Simulation summary

Compound; System; Functional; Remark; QTAIM charge of the reacting H atom at the transition state [e]; QTAIM charge of the reacting Hf atom at the transition state [e]
a-HfO2 slab with 6.7 surface OH per nm²; "reaction [C3H3N2]H* + Hf(NMe2)4 → [C3H3N2]Hf(NMe2)3* + HNMe2 (Hf(NMe2)4 = tetrakis(dimethylamido)hafnium) at a full inhibitor layer of imidazole (bound by imidazole + OH* → C3H3N2* + H2O; 3.3 per nm²), less one molecule per cell,, in-plane cell area 1.19 nm²"; r2SCAN+rVV10; "an unconfirmed saddle; one patch of a glass that a learned potential made; other bonds change too"; 0.52; 2.46